DFT (PBEsol) run on ordered Mg0.25Cd0.75S (R3m, rhombohedral), +2.4% uniaxial strain along [0001] finished: a-axis length = 4.066 Å, c-axis lattice parameter = 40.99 Å, mass density = 4.159 g/cm^3, mean nearest-neighbour distance = 2.504 Å, shortest Mg–X distance (X in the first shell) = 2.464 Å, first-shell Mg bond distance (max.) = 2.475 Å
DFT (PBEsol) run on FeNi3S8 (R-3) finished: atomic volume = 14 Å3/atom
DFT (PBE) run on Cd3Al (I4/mmm, tetragonal), at 8 GPa finished: a-axis length = 4.245 Å, c-axis lattice parameter = 8.447 Å, mass density = 7.947 g/cm^3, mean nearest-neighbour distance = 2.994 Å
DFT (PBE) run on Ti2V2Si3Pd (Pmmm, orthorhombic) finished: atomic volume = 14 Å3/atom